{"formula": "an As vacancy with added H near the interface of Al2O3 on As-terminated In0.5Ga0.5As(001)", "case": "1.1 Å into the In0.5Ga0.5As from interface 1, the upper As-terminated (001) face of In0.5Ga0.5As against Al2O3", "xc": "HISS", "remark": "one site in one model; one charge is only metastable; the same calculation in HSE06 missed its lab check", "(+2/+1) charge transition level above the VBM of In0.5Ga0.5As [eV]": 0.96}